Calculated properties

| formula | space group | case | theory | remark | result |
|---|---|---|---|---|---|
| monoclinic MoTlOI₄ | C2 | 2D form, 1-layer slab | HISS | not the ground state | electron affinity χ 4.96 eV |
| monoclinic ZrWMoS₆ | Cm | - | r²SCAN+D3(BJ) | - | cell volume per atom 19.2 Å^3/atom |
| rhombohedral ordered Cd₀.₂₅Zn₀.₇₅O | R3̄m | - | r²SCAN+D3(BJ)-ATM | - | formation energy -1.46 eV atom⁻¹ |
| orthorhombic NbWRh₂Ni₄ | Cmmm | - | DFT-LDA | doubtful: it includes the strain energy of another functional's geometry | mixing enthalpy with respect to P4/mmm WRhNi₂ and P4/mmm NbRhNi₂ 6.073 meV per atom |
| SrPb2SnTe4 | P4/mmm | - | DFT (r2SCAN) | - | cell volume per atom 35.1 Å^3/atom |
| tetragonal YPdAs₂ | P4/nmm | - | TM | doubtful: it includes the strain energy of another functional's geometry | formation energy -0.96 eV atom⁻¹ |
| weberite-type Na₂Te₂O₇ | - | - | hybrid DFT (HSE06) | - | calculated maximum bandgap in the neighbourhood of the Fermi energy 2.686 eV; calculated energy separation between the highest filled and lowest empty states 2.686 eV |
| Cu3AsS4 | P-43m | - | hybrid DFT (HSE06) | - | N(E) within ~0.4 eV of E_F 0.136 states/eV per atom |
| triclinic AgSb₂F₁₂ | P1̄ | 2D form, 2 ML | r²SCAN+D3(BJ) | - | cleaving energy 0.24 J/m2 |
| tetragonal SrGaN | P4/nmm | (100)-oriented surface, film thickness 9.4 Å | hybrid DFT (HSE06) | doubtful: this k-mesh is coarse for a metal | workfunction 2.77 eV |
| RbVBr3 | P63/mmc | neutral V vacancy, 30-atom cell, from the pure elements | SevenNet-l3i5 (machine-learned potential) | - | formation energy E_f -0.27 eV |
| monoclinic TlNbOBr₄ | C2 | 2D form, 2 ML | HSEsol | - | valence band maximum below the vacuum level 7.15 eV |
| Cs2AlH4F | P4/mmm | - | hybrid DFT (HSE06) | doubtful: the result may have an error that comes from the set-up or the analysis | VRH Young's modulus 31.11 GPa; elastic stiffness constant C11 32.24 GPa; elastic stiffness constant C12 -6.04 GPa; elastic stiffness constant C13 8.95 GPa |
| Na2Cu2ZrS4 | C2/m | (010) surface, 7.4 Å film | DFT (r2SCAN) | - | electron affinity χ 3.33 eV |
| trigonal Hf₆NiPd₅Ga₆ | P3 | large pair separation | PET-OMat-S (machine-learned potential) | - | energy change ΔE on forming the pair from isolated defects -0.030 eV |
| tetragonal V₂Pd₉Bi | P4/mmm | neutral vanadium-on-palladium antisite defect (site 2 of 4), 24-atom simulation cell | DFT (r2SCAN) | - | mean outward displacement of first-shell atoms from the defect site 0.004 angstrom; displacement d_max of the most displaced host atom 0.086 angstrom |
| trigonal Pt₃Pd₂Zn₄ | P3̄m1 | (0001)-oriented surface, film thickness 8.0 Å | hybrid DFT (HSE06) | - | calculated E_g 0.00 eV |
| LiSrAs | Pnma | - | GW (G0W0 from r²SCAN) | - | calculated E_g 1.88 eV |
| ScInGa2N4 | C2/m | (010) surface, 4.7 Å film | DFT (r2SCAN) | - | workfunction 4.40 eV |
| orthorhombic CuPS | Pnma | (010)-oriented surface, film thickness 7.1 Å | DFT (PBEsol) | - | electron affinity χ 5.20 eV |
| monoclinic FrCuAs | C2/m | (010)-oriented surface, film thickness 6.2 Å | DFT (r2SCAN) | - | electron affinity χ 2.93 eV |
| antifluorite Mg₂C | - | (110)-oriented surface, film thickness 7.7 Å | hybrid DFT (HSE06) | - | electron affinity χ 3.30 eV |
| monoclinic Sr₂ZnO₂I₂ | C2/m | selenium incorporated on the iodine sublattice, site fraction 1/12 | r²SCANh | - | calculated maximum bandgap in the neighbourhood of the Fermi energy 3.097 eV; calculated energy separation between the highest filled and lowest empty states 1.147 eV; total spin moment per cell 1 μB; maximum site-projected spin moment 0.558 μB |
| orthorhombic Nb₃AsP₂ | Fdd2 | (010)-oriented surface, film thickness 10.7 Å | DFT (r2SCAN) | - | γ_surf 2.04 J/m2 |
| tetragonal BaZn₂Sb₂ | P4/nmm | (100)-oriented surface, film thickness 7.6 Å | hybrid DFT (HSE06) | - | workfunction 3.68 eV |
| tetragonal TaWGe₂Si₂ | P4/mmm | - | DFT-LDA | - | N(E) within ~0.4 eV of E_F 0.252 states/eV per atom |
| orthorhombic LaPd₂GeSb | Cmme | tin incorporated on the germanium sublattice, site fraction 1/6 | vdW-DF-C09 | - | N(E) within ~0.4 eV of E_F 0.444 states/eV per atom |
| tetragonal Zr₄AuIn₃ | P4/mmm | tantalum incorporated on the zirconium sublattice (next to 8 In and 4 Zr), site fraction 1/16 | DFT (PBEsol) | doubtful | substitution energy E_sub 1.32 eV |
| Ti2Ru4PtAl3 | R3m | (11-20) surface, 8.5 Å film | hybrid DFT (HSE06) | - | workfunction 4.54 eV |
| monoclinic Sc₄GeO₈ | C2/m | neutral oxygen vacancy (next to 2 Ge and 1 Sc), pure-element reservoirs, 26-atom supercell | DFT-LDA | doubtful: it includes the strain energy of another functional's geometry | formation energy E_f 4.88 eV |
| rock-salt ScS | Fm-3m | F substituting for S, 1 in 16 | DFT (r2SCAN) | - | N(E) within ~0.4 eV of E_F 0.535 states/eV per atom |
| orthorhombic Ni₂Zr₂Ge₃ | Cmcm | - | DFT (PBEsol) | - | lowest Γ-point phonon frequency excluding acoustic modes (imaginary reported as negative) 63.44 cm⁻¹ |